Crystal; Space group; System; Functional; Remark; Result
HfN; F-43m; at 5 GPa; r²SCAN; doubtful; ⟨vF⟩ 8.042 10⁵ m/s
chromium phosphorus tetrasulfide (CrPS4); C2/m; -; optB88-vdW; -; magnetic moment per atom 0.50 μ_B/atom
Ba4HfSnNb2O12; P4/mmm; -; LDA; doubtful: it includes the strain energy of another functional's geometry; formation enthalpy -3.31 eV per atom
Au2Cs2I3Cl3; Fmm2; -; PBE0@PBE; -; computed lowest direct bandgap 2.311 eV
β-Pd3Mg; -; -; SCAN; -; "average DOS within approximately ±0.2 eV of the Fermi level 0.897 states/eV per atom; ⟨vF⟩ 3.317 10⁵ m/s"
calcium digermanide (CaGe2); P6/mmm; -; MACE-MPA-0 (machine-learned potential); -; formation enthalpy -0.37 eV per atom
ruthenium palladium nickel germanide (RuPdNi2Ge4); Pm; under biaxial strain of -0.75% in the (001) plane; PBE; -; volume per atom 14.9 Å³ per atom
GaInAsSb; Pmm2; constrained to the InGaPSb lattice; MACE-MPA-0 (machine-learned potential); without LO-TO splitting; top zone-centre optical mode 237 1/cm